Calculated properties

Compound & System & Theory & Remark & Result \\
\hline
clean (111) facet of Cu & bis(cyclopentadienyl)ruthenium adsorbed on a full inhibitor layer of 3-hexyne (bound by hexyne → C6H9* + ½ H2; 2.7 per nm²), 1.48 nm² cell & r²SCAN+rVV10 & not checked against measurements & non-dissociative adsorption energy (negative if bound) -0.60 eV \\
uncovered (110) face of molybdenum & adsorbed product of the step SiH2Cl* → SiH2* + Cl* (earlier: SiH2Cl2 dissociates at its bond to Cl), coverage 0.89 per nm² & r²SCAN on r²SCAN+rVV10 geometries & the product may have lower forms & Φ (with adsorbate) 4.50 eV \\
clean NiSi(010) surface (MnP-type structure) & primitive surface cell & PBEsol + Boltzmann transport & the same calculation in r2SCAN missed its lab check on pure metals & diffuse scattering fraction 1 - p (0 for specular scattering) 0.366; direction-averaged (ρ − ρ_bulk)·d per surface of a thick film 7.95 μΩ cm nm; (ρ_film − ρ0)·t/2 for a thick film with two identical surfaces, j ∥ [100] 5.36 μΩ cm nm; (ρ_film − ρ0)·t/2 for a thick film with two identical surfaces, j ∥ [001] 10.54 μΩ cm nm; drift-momentum loss fraction 1 − p on electron scattering, as calculated before relaxation (specular = 0) 0.319; slope of film resistivity versus inverse thickness per surface, thick-film limit, if surface scattering were fully diffuse 21.74 μΩ cm nm \\
Si(111) capped by a monolayer of Cl, one on each topmost Si & etch step H(g) → H (on the site's own Si), with the surface's Si-Si (the named bond) parted (the first reaction of H• near the Si-Si back bond of (*Si)2SiCl2; once the site has reacted with 1 Cl2), 1.15 nm² cell & rev-vdW-DF2//r²SCAN+rVV10 & r2SCAN+rVV10 missed its lab check on barriers; an adsorbed atom starts beneath the surface; another bond may react more easily; includes the strain of a crowded layer; its electronic state is in doubt; semilocal DFT tends to lower or remove radicals' barriers; the path was followed in a higher electronic state & barrier height for the reverse reaction 2.64 eV \\
AlN & As on the Al site (As_Al) & r²SCAN with HSE06 band edges & - & most positive stable charge 2 e; lowest charge state that is stable -2 e \\
clean (0001) facet of Ru & reaction C4H10O3P* + H2O → BuPO3H2 + OH* at a full inhibitor layer of butylphosphonic acid (bound by BuPO3H2 → PC4H10O3* + ½ H2; 5.7 per nm²), 1.57 nm² cell & r²SCAN+rVV10 & - & q_Bader of the reacting H atom at the transition state 0.65 e \\
amorphous In-Ga-O with In:Ga = 1:2 & O atom (bonded to 1 In and 2 Ga; 2.70 Å from the defect) at an O vacancy (charge 0; the missing O was bonded to 4 Ga; nearest metals Ga at 1.8 Å, Ga at 2.1 Å, Ga at 2.3 Å, Ga at 2.3 Å and Ga at 3.2 Å) & DFT (r2SCAN) & not checked against measurements; a learned potential made the glass; with the core hole its sign may differ & initial-state oxygen 1s core-electron binding energy minus its mean value in the film without defects 0.05 eV; defect-induced initial-state shift in the O 1s binding energy of the same atom -0.34 eV \\
hydroxylated α-cristobalite SiO2(101) (single silanols, 4.9 OH/nm²) & band of the O-H stretch of hydrogen-bonded OH bonded to Si (the higher in wavenumber of 2 such; one mode per cell) at the reacting site after the step O-SiH3* + H2O → O-SiH2(OH)* + H2 (earlier: SiH3(NiPr2) binds at O-H and loses NiPr2 as HNiPr2), 1.6 nm² cell & DFT-PBEsol & not checked against measurements; the product may have lower forms; rough, from few k-points & in-plane IR intensity per cell (x + y) 620 km/mol \\
16-formula-unit anatase TiO2 supercell with 1 Si substituted for Ti & stress-free, space group P-4m2, the ideal anatase cell's axes a ≤ b, single domain at 0 K and fixed strain & r²SCAN+rVV10 with PBEsol's Born charges and ε∞ & this method missed its lab check & secant permittivity along b between ±1 MV/cm 49.7; electric-field-induced polarisation in the b direction under 1 MV/cm 4.31 μC/cm2; energy-storage density W at E = 1 MV/cm (E ∥ b) 2.15 J/cm³ \\
amorphous InGaZnO4 (cooled at 270 K/ps) & O atom (neighbours Zn at 1.90 Å (which has 3 O), Zn at 2.03 Å (4 O), In at 2.15 Å (3 O), Zn at 2.19 Å (5 O); 2.53 Å from the defect) at an O vacancy (charge +1; the missing O was bonded to 1 In and 3 Zn; nearest metals In at 1.6 Å, Zn at 1.9 Å, Zn at 2.3 Å, Zn at 2.4 Å and Ga at 3.6 Å) & HSE06 on r²SCAN geometries & not checked against measurements; a learned potential made the glass; this form is never the stable one in HSE06 & Fermi contact coupling A_iso of ¹⁷O -45.3 MHz; ¹⁷O hyperfine coupling Axx (smallest-magnitude principal value) -29.2 MHz; intermediate-magnitude principal value of the ¹⁷O hyperfine tensor -29.6 MHz; ¹⁷O hyperfine tensor eigenvalue of greatest magnitude -77.2 MHz \\
TiN(100) (clean surface) & MoCl5 adsorbed on a full inhibitor layer of trichloro(propyl)silane (bound by Si(nPr)Cl3 → SiC3H7Cl2* + Cl*; 1.7 per nm²), less one molecule per cell,, 1.78 nm² cell & transition-state theory on optB88-vdW//r²SCAN+rVV10 & not checked against measurements; its electronic state is in doubt; with estimated vibrations & Arrhenius desorption activation energy of the intact molecule at 400 °C 5.20 eV; lg(k_des/s⁻¹), molecular desorption, T = 250 °C -30.9; lg(k_des/s⁻¹), molecular desorption, T = 400 °C -19.7; lg(k_des/s⁻¹), molecular desorption, T = 550 °C -12.6 \\
MnCl2(10-14) & reaction Mn* + Cl* + Hacac(g) → Mn(acac)* + HCl(g) at a top Mn atom (originally bonded to 5 Cl), 1.58 nm² cell & rev-vdW-DF2//r²SCAN+rVV10 & not checked against measurements & reaction energy for uptake of the ligand 0.24 eV \\